DFT results

- sapphire (Al2O3), substitutional Ru impurity at the Al site (RuAl), charge -2, spin 1/2, about C1 symmetry, nucleus: O with 3 Al at 1.77 to 1.90 Å and 1 Ru at 2.10 Å, 2.1 Å from the atom with the most spin: r2SCAN on HSE06 geometries (remark: this charge is never the stable one) ¹⁷O NQCC 2.18 MHz, atomic spin population (Voronoi partitioning) 0.004 electrons
- monoclinic HfO2 (P21/c, #14), Ba–vacancy complex (BaHf–VO), charge -3, spin 1/2, on the O site with 3 Hf at a mean 2.08 Å, about C1 symmetry, nucleus: O with 4 Hf at 2.11 to 2.41 Å, 2.41 Å from the atom with the most spin: r2SCAN on HSE06 geometries ¹⁷O NQCC -0.82 MHz, atomic spin population (Voronoi partitioning) 0.012 electrons
- baddeleyite (ZrO2), Ca–Cl complex (CaZr–ClO), charge 0, spin 1/2, on the O site with 3 Zr at a mean 2.09 Å, about C1 symmetry, nucleus: O with 3 Zr at 2.06 to 2.18 Å, 2.44 Å from the atom with the most spin: DD-PBE0 on HSE06 geometries (remark: this charge is never the stable one; the sign means little, as η is near 1) ¹⁷O NQCC -1.49 MHz
- alpha-quartz SiO2 (P3221, #154), F–Zr complex (FO–ZrSi), charge 0, spin 1/2, about C1 symmetry, nucleus: O with 2 Si at 1.61 to 1.62 Å, 3.68 Å from the atom with the most spin: r2SCAN on HSE06 geometries (remark: this charge is never the stable one) ¹⁷O NQCC -5.24 MHz, atomic spin population (Voronoi partitioning) 0.054 electrons